PBEsol on r2SCAN geometries run on amorphous HfO2 with 6.7 OH per nm², then with OH replaced by Br at 6.7 per nm², recoil ejection of HfBr3 from the surface, HfBr3 kicked as a unit along the outward surface normal, shared ligands included, bound by 2 Hf-O and 1 Br-Hf bonds, Hf 2.07 Å below the topmost atom, 1.19 nm² supercell, T = 0 K (remark: not checked against measurements; a learned potential made the glass) finished: frozen-geometry removal energy E_rem of neutral HfBr3 = 8.52 eV
PBEsol on r2SCAN geometries run on aluminum (111) (clean starting surface, added chlorine coverage 3.6 nm⁻²), recoil ejection of Cl from the surface, outermost Cl atom with 1 Cl-Al bond to the surface, recoil along the outward surface normal, 0.83 nm² cell, 0 K (remark: the same calculation in r2SCAN missed its lab check on differences between elements' cohesive energies) finished: unrelaxed removal energy of neutral Cl (all atoms fixed) = 4.59 eV
HSE06 on r2SCAN geometries run on α-cristobalite SiO2(101) with 4.9 single silanols per nm², then modified (added HCl: 0.6 per nm²), recoil ejection of H2O from the surface, kick along the outward normal to the group H2O as a whole, which has no covalent bonds to the surface and whose O lies 0.34 Å below the highest atom, 1.63 nm² cell at 0 K (remark: not checked against measurements) finished: frozen-geometry removal energy E_rem of neutral H2O = 0.62 eV
RPBE on r2SCAN geometries run on Si(110), with one H on each top Si atom, then modified (added HCl: 2.4 per nm²), recoil ejection of SiHCl2 from the surface, kick along the outward normal to the group SiHCl2 as a whole, which has 1 Si-Si bond to the surface and whose Si lies 1.19 Å below the highest atom, 1.25 nm² cell at 0 K (remark: the same calculation in r2SCAN missed its lab check on differences between elements' cohesive energies) finished: frozen-geometry removal energy E_rem of neutral SiHCl2 = 2.69 eV
RPBE on r2SCAN geometries run on molybdenum (100) (clean starting surface, added fluorine coverage 15.2 nm⁻²), recoil ejection of F from the surface, momentum imparted along the outward normal to the topmost atom, F, held to the surface by 2 F-Mo bonds, 0.79 nm² surface cell at 0 K (remark: the same calculation in r2SCAN missed its lab check on differences between elements' cohesive energies) finished: unrelaxed removal energy of neutral F (all atoms fixed) = 4.18 eV
r²SCAN run on copper (111) (clean starting surface, added hydrogen coverage 9.1 nm⁻²), recoil ejection of Cu from the surface, outward kick perpendicular to the surface on the Cu atom (9 Cu-Cu plus 2 Cu-H surface bonds, 0.93 Å below the top atom), 0.66 nm² supercell at 0 K (remark: this method missed its lab check on differences between elements' cohesive energies) finished: unrelaxed removal energy of neutral Cu (all atoms fixed) = 4.99 eV
r2SCAN+rVV10 on r2SCAN geometries run on clean Ge(100)-p(2×2) buckled-dimer surface after addition of 3.1 HCl per nm², recoil ejection of H from the surface, 1.28 nm² slab at 0 K, H launched along the outward normal from 0.52 Å below the top atom, 1 bond to substrate Ge (remark: the same calculation in r2SCAN missed its lab check on differences between elements' cohesive energies) finished: unrelaxed removal energy of neutral H (all atoms fixed) = 3.18 eV